Computed values

formula, case, functional, remark, result
amorphous SiO2 with a free OH density of 1.4 nm⁻², "etch step (*O)2SiF2 + HF(g) + HF(g) → (*O)SiF3 + *OH + HF(g) (HF breaking the Si-O back bond, with a second HF as the proton's relay; once the site has reacted with 1 HF), cleavage of the 1.60 Å bond of the Si initially coordinated by F at 1.58 and 1.58 Å and O at 1.59 and 1.60 Å, cell area 1.45 nm²", r²SCAN+rVV10, "one patch of a glass that a learned potential made; one site of one small amorphous model; the surface is metastable, as it has a lower form", length of the newly formed Si–F bond in the product 1.57 angstrom; length of the newly formed O–H bond in the product 0.96 angstrom
"Si(111), with one H on each top Si atom", "etch step (*Si)3SiF + HF(g) + HF(g) → (*Si)2SiF2 + *SiH + HF(g) (HF breaking the Si-Si back bond, with a second HF as the proton's relay), 1.15 nm² cell", r²SCAN+rVV10, -, length of the newly formed Si-F bond in the product 1.61 angstrom; length of the newly formed Si-H bond in the product 1.50 angstrom